First-principles data

At the transition-state theory on RPBE with r²SCAN+rVV10's prefactor level, isolated Ag(ads) on biaxially strained Cu(110) (ε = −1.5%, compressive) (remark: not checked against measurements; the prefactor is assumed, and may be tenfold off) shows an exchange rate per path with a surface atom at 25 °C of 2.3e+06 s⁻¹, an exchange rate per path with a surface atom at 100 °C of 3.4e+07 s⁻¹, an exchange rate per path with a surface atom at 250 °C of 7.7e+08 s⁻¹ and an exchange rate per path with a surface atom at 400 °C of 4.3e+09 s⁻¹. At the transition-state theory on RPBE with PBEsol's prefactor level, a single Pt adatom on Pd(100) (remark: the same calculation in r2SCAN+rVV10 missed its lab check on barriers; the slab's magnetism may be an artefact; the prefactor is assumed, and may be tenfold off) shows an exchange rate per path with a surface atom at 25 °C of 72 s⁻¹, an exchange rate per path with a surface atom at 100 °C of 9300 s⁻¹, an exchange rate per path with a surface atom at 250 °C of 2.4e+06 s⁻¹ and an exchange rate per path with a surface atom at 400 °C of 5.1e+07 s⁻¹. At the transition-state theory on r²SCAN+rVV10 level, one adsorbed Nb atom on an Pt(100) substrate (remark: this method missed its lab check on barriers; the adatom is metastable, as it's lower once it enters or rearranges the surface; the prefactor is assumed, and may be tenfold off) shows an exchange rate per path with a surface atom at 25 °C of 6.2e+07 s⁻¹, an exchange rate per path with a surface atom at 100 °C of 5.5e+08 s⁻¹, an exchange rate per path with a surface atom at 250 °C of 6.7e+09 s⁻¹ and an exchange rate per path with a surface atom at 400 °C of 2.7e+10 s⁻¹. At the transition-state theory on r²SCAN+rVV10 level, one adsorbed Os atom on an Al(111) substrate (remark: this method missed its lab check on barriers; it's partly embedded in the top layer; the prefactor is assumed, and may be tenfold off; only a scale, as the barrier is under 3 kT) shows an exchange rate per path with a surface atom at 25 °C of 5.6e+11 s⁻¹, an exchange rate per path with a surface atom at 100 °C of 1.1e+12 s⁻¹, an exchange rate per path with a surface atom at 250 °C of 2.8e+12 s⁻¹ and an exchange rate per path with a surface atom at 400 °C of 4.8e+12 s⁻¹.